compound & space group & theory & result & measured \\
\hline
TiMnAs & Pnma & r2SCAN & theoretical density 6.74 g/cm3; formation energy ΔE$_{cp}$ relative to the most competing phases -54 meV/atom; cohesive energy E$_c$ 4.35 eV atom⁻¹; electronic density of states at the Fermi level N(E$_F$) 0.26 per eV per atom & - \\
IrTaO$_4$ & I4$_1$md & r2SCAN & theoretical density 10.66 g/cm3; cohesive energy E$_c$ 6.47 eV atom⁻¹ & - \\
niobium diselenide (NbSe$_2$) & P-62c & r²SCAN+rVV10 & theoretical density 5.95 g/cm3; formation energy ΔE$_{cp}$ relative to the most competing phases 15 meV/atom; cohesive energy E$_c$ 5.05 eV atom⁻¹; electronic density of states at the Fermi level N(E$_F$) 0.36 per eV per atom & NbSe2 (P63/mmc): density 6480 kg/m³, or 6.48 g/cm³ \\
Ni$_6$Cu$_3$Ga$_2$Si & I4/mmm & r2SCAN & theoretical density 8.84 g/cm3; formation energy ΔE$_{cp}$ relative to the most competing phases 14 meV/atom; cohesive energy E$_c$ 4.46 eV atom⁻¹; electronic density of states at the Fermi level N(E$_F$) 0.34 per eV per atom & - \\
Ti$_{20}$S$_{21}$ & Pmm2 & r²SCAN+rVV10 & theoretical density 4.41 g/cm3; formation energy ΔE$_{cp}$ relative to the most competing phases 31 meV/atom; cohesive energy E$_c$ 5.64 eV atom⁻¹; electronic density of states at the Fermi level N(E$_F$) 0.14 per eV per atom & - \\
ZnInAsSe$_3$ & Pmn2$_1$ & r²SCAN+rVV10 & theoretical density 5.12 g/cm3; formation energy ΔE$_{cp}$ relative to the most competing phases 207 meV/atom; cohesive energy E$_c$ 2.95 eV atom⁻¹ & - \\
aluminum antimonide (AlSb) & P4$_2$/mnm & r²SCAN+rVV10 & theoretical density 4.03 g/cm3; formation energy ΔE$_{cp}$ relative to the most competing phases 84 meV/atom; cohesive energy E$_c$ 3.42 eV atom⁻¹ & AlSb (F-43m): cohesive energy 3.6 eV per atom (enthalpy of atomisation); AlSb (cubic, F-43m): density 4.26 g/cm³ (298 K) \\
Cu$_3$B$_7$O$_{12}$ & F-43c & r²SCAN+U & theoretical density 3.24 g/cm3; formation energy ΔE$_{cp}$ relative to the most competing phases 60 meV/atom & - \\
dinickel nitride (Ni$_2$N) & P4/mmm & r2SCAN & theoretical density 7.79 g/cm3; formation energy ΔE$_{cp}$ relative to the most competing phases 95 meV/atom; cohesive energy E$_c$ 4.61 eV atom⁻¹; electronic density of states at the Fermi level N(E$_F$) 0.66 per eV per atom & - \\
Ba$_2$MgB$_6$O$_{12}$ & R-3 & r2SCAN & theoretical density 3.84 g/cm3; formation energy ΔE$_{cp}$ relative to the most competing phases -4 meV/atom; cohesive energy E$_c$ 6.53 eV atom⁻¹ & - \\
Ca$_3$Ga$_2$As$_2$S$_2$ & P6$_3$/mmc & r2SCAN & theoretical density 3.80 g/cm3; formation energy ΔE$_{cp}$ relative to the most competing phases 1 meV/atom; cohesive energy E$_c$ 4.14 eV atom⁻¹ & - \\
Tl$_{16}$La$_{16}$RhTi$_{14}$VO$_{64}$ & P4mm & r²SCAN+U+rVV10 & theoretical density 7.32 g/cm3; formation energy ΔE$_{cp}$ relative to the most competing phases 40 meV/atom & - \\